Computed values

compound & space group & case & theory & theoretical largest spacing between adjacent energy levels near the Fermi level [eV] & theoretical ε(lowest unoccupied) − ε(highest occupied) [eV] \\
\hline
InAlO3 & P63/mmc & Si substituting for Al, 1 in 6 & r2SCAN+D3(BJ) & 2.834 & 0.000 \\